Simulation summary

| Compound | Space group | Case | Theory | Result |
|---|---|---|---|---|
| TaPtGe | P21/m | on the lattice of VPtGe | GGA-PBEsol | lowest optical phonon at the zone centre (negative if imaginary) 89.25 cm⁻¹ |
| InGa<sub>5</sub>P<sub>5</sub>Sb | #156 | - | HSE | volume 22.6 Å³/atom |